Computed values

LC-ωPBE+SOC run on Cs2CdS2 (space group Ibam) finished: calculated band gap = 8.21 eV